{"compound": "Y2B3C", "space_group": "Imm2, #44", "method": "PET-OMAD-S (machine-learned potential)", "remark": "without LO-TO splitting", "highest zone-center phonon frequency [cm-1]": 741}
{"compound": "MoRu3Al2", "space_group": "Cmmm, #65", "method": "HSE06 hybrid DFT", "remark": "without LO-TO splitting", "highest zone-center phonon frequency [cm-1]": 348}